Calculated properties

PBEsol gives a single W adatom on the Cu_0.75Ge_0.25 top layer of Cu(111) (remark: the same calculation in r2SCAN+rVV10 missed its lab check on metal adatoms; the adatom is metastable, as it's lower once it enters or rearranges the surface; functionals disagree on its spin; the added element's arrangement is assumed) an adsorption energy from the free atom (negative if bound) of -3.548 eV.
ωB97M-V/SMD//B3LYP-D4 predicts that the first transition state in the aqueous cleavage of the Nb-N bond of NbO(OH)2-NHNbO(OH)2 (a cluster model of the oxidised surface of a nitride of Nb) by HF with H3O⁺ (3 further explicit waters, etchant at 1 mol/L, its parts already together, a path on which the metal first binds the new group; at this point: Nb-F forms and H transfer) has a Nb-N Wiberg bond order (bond to the leaving group) of 0.45 and a Nb-F Wiberg bond order (forming bond) of 0.05.
HSE06-D3(BJ)//r2SCAN+rVV10 gives the etch step *Al + *NH2 + HCl(g) → *Al-Cl + NH3(g) (HCl turning NH2 into NH3; once the site has reacted with 1 HCl) on AlN(10-10) surface with one terminal Al-F bond per top-layer Al and one terminal N-H bond per top-layer N (0.93 nm² cell) (remark: not checked against measurements; a higher saddle may lie on the way; includes the relief of any strain from the step before; the saddle covers only a later part of the step) an activation barrier (from the adsorbed state) of 2.54 eV and a transition-state energy (relative to the separated reactants) of 2.15 eV.
HSE06 on r2SCAN geometries predicts that R3m InGaZnO4 with 25% of the Zn atoms replaced by W (3.1×10²¹ cm⁻³) (crystal with Ga and Zn in separate layers, periodic array of neutral dopants, at the undoped r2SCAN lattice, site symmetry m, no spin-orbit coupling) (remark: not checked against measurements; another form is close in energy, and other methods may prefer it; unreliable, as the coarse k-mesh may polarize the carriers falsely) has a spin splitting of the conduction band edge (minority minus majority) of 0.426 eV.